Calculated properties

We ran harmonic transition-state theory on rev-vdW-DF2 on PFO* → PO* + F* on Rh(111) (remark: this method missed its lab check on barriers) and found that its log10 of the forward rate constant in s⁻¹ (200 °C) is 4.3, its log10 of the forward rate constant in s⁻¹ (300 °C) is 5.9, its log10 of the forward rate constant in s⁻¹ (400 °C) is 7.0 and its log10 of the backward rate constant in s⁻¹ (300 °C, per site at unit coverages) is 8.4.
We ran r²SCAN on a Zn atom (bonded to 4 O; 3.32 Å from the defect) at an O vacancy holding two H (charge +2; as one H on metal and a hydroxyl; the missing O was bonded to 2 In and 1 Zn; nearest metals In at 2.0 Å, In at 2.3 Å, Zn at 2.7 Å, Ga at 3.4 Å and Ga at 3.6 Å) in InGaZnO₄ in the amorphous phase (remark: such values missed their lab check; a learned potential made the glass; the structure isn't a minimum in HSE06) and found that its quadrupole coupling C_Q of ⁶⁷Zn is -25.6 MHz and its field-gradient asymmetry η is 0.82.
When the band of the symmetric N-C stretch of CH3 bonded to N (mixed with the rock of CH3 bonded to N; one mode per cell) at the reacting site after the step O-Hf(C5H5)(NMe2)2* → O-HfH(C5H5)(NMe2)* + MeN=CH2 (earlier: HfCp(NMe2)3 binds at O-H and loses NMe2 as HNMe2) on alpha-cristobalite SiO₂ (101) surface carrying 4.9 × 10¹⁴ single silanols/cm² (lateral cell size 1.6 nm²) is calculated with r2SCAN+rVV10 (remark: such values missed their lab check in r2SCAN+rVV10; the product may have lower forms), the harmonic wavenumber is 958 cm-1 and the harmonic wavenumber with D in place of H is 842 cm-1.
We ran r2SCAN + transition-state theory with a kT/h prefactor on an As dangling bond (backed by two Ga) near the interface of Al2O3 on As-terminated GaAs(001) (0.7 Å into the GaAs from interface 1, the upper As-terminated (001) face of GaAs against Al2O3, total charge 0, reaction: As-H → bare As + H in a nearby bond) (remark: one path at one site in one model; the bonds that change differ from those named; not checked against measurements) and found that its log10 of the zero-point-corrected forward rate per second (at 125 °C) is -5.8, its log10 of the zero-point-corrected forward rate per second (at 400 °C) is 2.1, its log10 of the zero-point-corrected reverse rate per second (at 125 °C) is 7.7 and its log10 of the zero-point-corrected reverse rate per second (at 400 °C) is 10.1.
We ran CCSD(T)//ωB97X-D3(BJ) on the gas-phase dissociative ionization e⁻ + SbCl2(SMe) → SbCl2⁺ + SMe + 2 e⁻ (remark: not checked against measurements) and found that its thermochemical threshold energy at 0 K is 10.81 eV.
We ran r2SCAN-D4//ωB97X-D3(BJ) on the gas-phase dissociative ionization e⁻ + BH2(NHtBu) → BH2⁺ + NHtBu + 2 e⁻ (remark: not checked against measurements) and found that its thermochemical threshold energy at 0 K is 14.09 eV.
We ran PBE0-D3(BJ)//ωB97X-D3(BJ) on the gas-phase dissociation CH → C + H (remark: not checked against measurements) and found that its bond dissociation energy at 0 K is 3.41 eV.
We ran HSE06 ΔSCF on r2SCAN+rVV10 geometries on a Ti atom (in C6H15O3Ti; bonded to 3 O, and to 2 O of the surface) of the adsorbed product of the step O-Ti(OiPr)3* + H2O → O-Ti(OH)(OiPr)2* + iPrOH (earlier: Ti(OiPr)4 binds at O-H and loses OiPr as iPrOH) on hydroxylated (001) face of anatase-phase TiO₂ bearing 4.7 terminal OH groups per square nanometer (adsorbate coverage of 0.78 per nm²) (remark: its lab check passed, but had no case like this; the real surface's full reconstruction is left out; its calibration, in a metal, may not carry over; the product may have lower forms; less sure for a transition metal in a compound) and found that its core-level Ti 2p3/2 binding energy (from the vacuum level of the adsorbate-free surface, calibrated to one measured line) is 463.23 eV.
When the gas-phase dissociative ionization e⁻ + Ru(CO) → Ru + CO⁺ + 2 e⁻ is calculated with CCSD(T)//ωB97X-D3(BJ) (remark: not checked against measurements; an atom's spin-orbit lowering may be too small), the thermochemical threshold energy at 0 K is 15.92 eV.
We ran r²SCAN on the 24 Zn atoms in a-InGaZnO (In:Ga:Zn = 5:1:3) (defect-free, melt-quenched sample 2) (remark: not checked against measurements; a learned potential made the glass) and found that its mean initial-state Zn 1s binding-energy shift (of the 17 bonded to 4 O, relative to the mean of all) is 0.09 eV and its mean initial-state Zn 1s binding-energy shift (of the 7 bonded to 5 O, relative to the mean of all) is -0.21 eV.
We ran DD-PBE0 + transition-state theory with r2SCAN prefactors on interstitial H in amorphous In-Ga-Zn oxide (In:Ga:Zn = 2:1:2) (mean over samples) (remark: a learned potential made the glass; the activation energy is too high, to judge by measurements) and found that its log10 of the defect's diffusivity in cm²/s (charge +1, at 100 °C) is -18.6, its log10 of the defect's diffusivity in cm²/s (charge +1, at 200 °C) is -14.9, its log10 of the defect's diffusivity in cm²/s (charge +1, at 300 °C) is -12.6 and its log10 of the defect's diffusivity in cm²/s (charge +1, at 400 °C) is -10.9.
We ran LAK on r2SCAN geometries on a Zn atom (bonded to 4 O; 3.03 Å from the defect) at an O vacancy holding one H (charge +1; as H on metal; the missing O was bonded to 1 In and 3 Zn; nearest metals Zn at 1.9 Å, Zn at 2.0 Å, Zn at 2.2 Å, In at 2.4 Å and Zn at 3.0 Å) in amorphous In-Zn oxide (In:Zn = 1:1) (remark: such values missed their lab check; a learned potential made the glass) and found that its quadrupole coupling C_Q of ⁶⁷Zn is 20.1 MHz.
When an inhibitor layer of acetic acid (bound by AcOH + OH* → C2H3O2* + H2O) on a-WO₃ surface (4.1 OH nm⁻²) representing the native oxide of tungsten (lateral cell area: 1.46 nm²) is calculated with rev-vdW-DF2//r2SCAN+rVV10 (remark: r2SCAN+rVV10 missed its lab check on layers' densities and losses; one patch of a glass that a learned potential made), the reaction energy per added molecule (from 0 to 0.7 per nm²) is -0.17 eV, the reaction energy per added molecule (from 0.7 to 1.4 per nm²) is 0.09 eV, the reaction energy per added molecule (from 1.4 to 2 per nm²) is 0.06 eV and the reaction energy per added molecule (from 2 to 2.7 per nm²) is 0.18 eV.
We ran r2SCAN on r2SCAN+rVV10 geometries on a C atom (bonded to H, O and 2 C) of intact adsorbed AlMe2(OiPr) on bare TiN (100) substrate (adsorbate coverage of 0.86 per nm²) (remark: the hole is probably overscreened in this small cell) and found that its Bader charge of C (with the core hole, counting its charge) is -0.53 e and its adsorbate's gain of Bader electrons with the core hole (which overstates the charge transfer) is 0.44.
We ran scalar-relativistic PBE0 on the titanium–zirconium neutral-atom pair in isolation (lowest-energy spin-unrestricted solution found) (remark: unlike r2SCAN's) and found that its net number of unpaired spins (1.2 Å apart) is 2, its net number of unpaired spins (1.3 Å apart) is 2, its net number of unpaired spins (1.4 Å apart) is 2, its net number of unpaired spins (1.5 Å apart) is 2 and its net number of unpaired spins (1.6 Å apart) is 2.
When an O atom (bonded to 3 In and 1 Zn; 3.89 Å from the defect) at an O vacancy holding two H (charge +2; as one H on metal and a hydroxyl; the missing O was bonded to 3 In and 1 Zn; nearest metals In at 1.9 Å, In at 2.3 Å, Zn at 2.6 Å, In at 2.8 Å and In at 3.4 Å) in a-InGaZnO (In:Ga:Zn = 10:1:1) is calculated with HSE06 on r2SCAN geometries (remark: such values missed their lab check; a learned potential made the glass), the quadrupole coupling C_Q of ¹⁷O is -1.32 MHz.
When a single Mo adatom on Cu(100) with Zr in a quarter of its top layer is calculated with transition-state theory on PBEsol (remark: not checked against measurements; the adatom is metastable, as it's lower once it enters or rearranges the surface; functionals disagree on its spin; the added element's arrangement is assumed; the prefactor is assumed, and may be tenfold off; only a scale, as the barrier is under 3 kT), the rate per path of exchange with a surface atom (25 °C) is 5.5e+12 s⁻¹, the rate per path of exchange with a surface atom (100 °C) is 7.1e+12 s⁻¹, the rate per path of exchange with a surface atom (250 °C) is 1e+13 s⁻¹ and the rate per path of exchange with a surface atom (400 °C) is 1.3e+13 s⁻¹.
When the point defect Cu_Hf in monoclinic hafnium oxide (in the q = -3 charge state) is calculated with r²SCAN (remark: such values missed their lab check), the initial-state O 1s binding-energy shift from the perfect crystal (mean over 2 atoms 2.0 Å from the defect's centre, the lower in value of 2 sorts there) is -0.90 eV, the initial-state O 1s binding-energy shift from the perfect crystal (one atom 2.0 Å from the defect's centre, the higher in value of 2 sorts there) is -0.74 eV, the initial-state O 1s binding-energy shift from the perfect crystal (one atom 2.5 Å from the defect's centre) is -1.18 eV, the initial-state O 1s binding-energy shift from the perfect crystal (one atom 2.8 Å from the defect's centre) is -1.26 eV, the initial-state O 1s binding-energy shift from the perfect crystal (one atom 2.9 Å from the defect's centre) is -1.09 eV and the initial-state O 1s binding-energy shift from the perfect crystal (one atom 3.1 Å from the defect's centre, the lower in value of 2 sorts there) is -1.32 eV.
When the etch step (*Ge)2(*GeH)SiH + H(g) → (*Ge)(*GeH)SiH2 + *Ge• (H• breaking the Si-Ge back bond, from the Si side) on Si₀.₅Ge₀.₅(100)-2×1 with one H saturating the dangling bond of each dimer atom (at a site with one Si that starts bonded to H at 1.49, Ge at 2.38, Ge at 2.39 and Ge at 2.45 Å, whose 2.39 Å bond breaks, 1.22 nm² cell) is calculated with HSE06-D3(BJ)//r2SCAN+rVV10 (remark: not checked against measurements; one random arrangement of the alloy), the reaction energy (from the separated reactants to the product) is -1.12 eV.
When the gas-phase reaction C6H5NH2 + cyclo[OSiH2OSiH2OSiH2OSiH2] → C6H5NHSiH2OSiH2OSiH2OSiH2OH (second reactant: a molecular model of a siloxane ring of four Si; surface modeled: silica) is calculated with ωB97X-D3(BJ), the H-N distance (broken bond, in the product) is 3.91 Å, the H-N Mayer bond order (broken bond, in the product) is 0.00, the H-O distance (new bond in the product) is 0.97 Å, the H-O Mayer bond order (new bond in the product) is 0.91, the Si-N distance (new bond in the product) is 1.73 Å and the Si-N Mayer bond order (new bond in the product) is 1.09.
When a nearest-neighbor Vac_Ge–Vac_O pair in rutile germanium dioxide (charge -1, spin 1/2, about Cs symmetry, nucleus: Ge with 6 O at 1.87 to 1.95 Å, 3.36 Å from the atom with the most spin) is calculated with r2SCAN on HSE06 geometries (remark: the isotropic part lacks core polarization), the isotropic ⁷³Ge hyperfine coupling a is 0.92 MHz and the axial ⁷³Ge hyperfine coupling b (A∥ = a + 2b) is -0.06 MHz.
When TiBr3 adsorbed on Si-terminated TiSi(210) (axes b < c < a) is calculated with detailed balance with unit sticking on optB88-vdW//rev-vdW-DF2 (remark: the same calculation in rev-vdW-DF2 missed its lab check on binding energies), the log10 of the desorption rate constant in s⁻¹ (200 °C) is -16.5, the log10 of the desorption rate constant in s⁻¹ (300 °C) is -10.5 and the log10 of the desorption rate constant in s⁻¹ (400 °C) is -6.3.
We ran RPBE on rescaled rev-vdW-DF2 geometries on outward diffusion of B at the Si-terminated C54-TiSi2(111) surface (axes a < b < c, 1.5 B atoms/nm², from its most stable site up to 2.15 Å deep to that on the surface) (remark: not checked against measurements; the clean surface is partly reconstructed) and found that its overall barrier (without zero-point energy) is 0.72 eV.
When the reaction BHI* → BI* + H* on Mo(321) is calculated with harmonic transition-state theory on RPBE//rev-vdW-DF2 (remark: a lower path, on which other bonds change too, may exist; further bonds break past the saddle), the log10 of the forward rate constant in s⁻¹ (200 °C) is 7.0, the log10 of the forward rate constant in s⁻¹ (300 °C) is 8.1, the log10 of the forward rate constant in s⁻¹ (400 °C) is 8.9 and the log10 of the backward rate constant in s⁻¹ (300 °C, per site at unit coverages) is 5.0.